Calculated properties

monolayer ZrSe2 on a polar monolayer of α-In2Se3-type Al2Se3, 1×1 on 1×1 cells, the polar layer strained to fit, as the polar layer's dipole switches from away from ZrSe2 to toward it by HSE06 on r2SCAN+rVV10 geometries (remark: not checked against measurements) → ΔVBO (ZrSe2 VBM − polar-layer VBM) -1.911 eV, change in conduction band alignment (CBM of ZrSe2 referenced to the polar layer's CBM) -1.834 eV, mean electrostatic potential shift Δφ at the atoms of ZrSe2 minus that at the atoms of the polar layer 1.886 V